Calculations on Sn2STe [P4/mmm] with PET-MAD-S 1.6 (machine-learned potential) yield an average volume per atom of 28.9 Å³ per atom.
With DFT-LDA, we obtain for Re2S3Te [P3m1] (remark: doubtful: it includes the strain energy of another functional's geometry) a ΔE_f of -0.30 eV per atom.
Calculations on RuNi2Al [Fm-3m] with DFT-LDA yield a magnetic moment of 0.23 μ_B/atom.
With PET-OMat-S (machine-learned potential), we obtain for TaW3 [Ama2] (+1.5% [001] uniaxial strain) an average volume per atom of 17.0 Å³ per atom.